Compound	Symmetry	Case	experiment	Theory	Remark	Result
tin(II) iodide	No. 12	S_I defect (site 2 of 3), 1 of 18 replaced	undoped SnI2 (C2/m): band gap 2.4 eV	HSE06	doubtful: the moment doesn't fit the electron count, so bands are partly filled on this k-mesh	calculated largest eigenvalue gap in the neighborhood of the Fermi level 1.829 eV; calculated energy separation between the highest filled and lowest empty states 0.000 eV; total magnetic moment per cell 0.750 μ_B; max. atomic spin moment ms 0.125 μ_B
NbWSe3Te	No. 156	As_Te defect (site 2 of 2), 1 of 6 replaced	-	optB88-vdW	-	density of states N(E) averaged over approximately EF ± 0.4 eV 0.569 states/eV per atom
BaPtBiO6	No. 149	H_i^× defect, simulation box of 27 atoms	-	OFR2	-	density of states N(E) averaged over approximately EF ± 0.4 eV 0.559 states/eV per atom
Ta2Nb4As3P3	Imm2	neutral Ta vacancy (next to 2 As and 4 P), 48-atom cell, from the pure elements	-	PBEsol	-	E_f 4.08 eV